At the PBEsol on rescaled r2SCAN geometries level, C diffusing interstitially in Mo3Si [#223] (remark: not checked against measurements) shows a migration energy for three-dimensional diffusion excluding zero-point energy of 0.27 eV and an activation energy for three-dimensional migration including r2SCAN zero-point energy of 0.25 eV. According to TASK on r2SCAN geometries, silicon-doped BAs (F-43m) with a dopant concentration of 5.7×10²⁰ atoms/cm³ (1.56% of the arsenic replaced) (periodically repeated neutral dopants, lattice constants fixed at the undoped r2SCAN values, no SOC) (remark: the same calculation in HSE06 missed its lab check) has a computed dopant-induced band-gap change ΔEg between host-derived band edges of -0.041 eV. At the DFT-r2SCAN level, the La–C complex (La_Hf–C_O) in baddeleyite-type HfO2 (4-fold Hf-coordinated O site, mean distance 2.20 Å, total magnetic moment 1 μB for q = 0 and 0 μB for q = -1) (remark: the host also self-traps holes; such values missed their lab check) shows an emission FWHM at 0 K for hole capture in charge state -1 of 0.50 eV. At the LDA on r2SCAN+rVV10 geometries level, an isolated slab with 6 metal-atom layers built from bulk P42/nmc Hf0.5Zr0.5O2 in the (101) orientation (indexed on a 3.6 × 3.6 × 5.2 Å cell, Hf and Zr in alternate planes, 1×2 cell, bare, doped with 2 Y for Hf and 1 O vacancy per 90 Å² cell, dopants in the outermost cation layer at the face with the lower vacuum level before doping) (remark: the same calculation in r2SCAN+rVV10 missed its lab check; the doped film is only metastable) shows an Y segregation energy relative to the slab centre (negative if favourable) of -0.783 eV per Y. At the LAK on r2SCAN geometries level, an H atom (neighbours In at 1.72 Å (which has 4 O), In at 2.18 Å (4 O); nearest O at 2.11 and 2.61 Å) at an O vacancy with one H 2.4 Å away (charge 0; as H on metal; the missing O was bonded to 3 In and 1 Ga; the metals nearest to the vacant site are Ga at 1.6 Å, In at 2.3 Å, In at 2.5 Å, In at 3.6 Å and Ga at 3.8 Å) in amorphous In-Ga-Zn oxide (In:Ga:Zn = 3:1:1) (remark: a learned potential made the glass; it may ionize in a larger cell; this form is never the stable one in HSE06) shows a Ns↑ − Ns↓ in the atom's PAW sphere of 0.022 electrons. According to DFT-r2SCAN, an interstitial Al atom (Al_i) in alpha-Si3N4 has a QTAIM charge of the Al atom with the defect in the -5 charge state of 2.52 e. At the optB88-vdW//rev-vdW-DF2 level, CH3CH(CH3)OH* → CH3CH(CH3)O* + H* on Mo(110) precovered with 10.7 CO/nm² (cell cross-section 1.12 nm^2) (remark: the same calculation in rev-vdW-DF2 missed its lab check on clean surfaces' barriers; it binds differently on the clean surface) shows a TS energy shift, covered minus clean surface, gas-referenced of 1.43 eV. According to harmonic transition-state theory on rev-vdW-DF2, *Pt(CH2CHCH2)2 + *O → *Pt(CH2CHCH2)(CH2CHCH) + *OH on Pt(111) (remark: this method missed its lab check on barriers) has a log10 of the forward rate constant in site⁻¹ s⁻¹ at 200 °C and unit coverages of 1.2, a log10 of the forward rate constant in site⁻¹ s⁻¹ at 300 °C and unit coverages of 3.4, a log10 of the forward rate constant in site⁻¹ s⁻¹ at 400 °C and unit coverages of 5.0 and a log10(k_rev/s⁻¹) at 300 °C, per site at unit coverages of 2.8.